First-principles data

Crystal  Space group  Method  Result
Ti2MoCu  P4/mmm  rev-vdW-DF2  density of states within about 0.2 eV of the Fermi energy 0.982 states/eV per atom; mean Fermi speed 3.068 10⁵ m/s
TiMo2  Fd-3m  BLYP  density of states within about 0.2 eV of the Fermi energy 0.645 states/eV per atom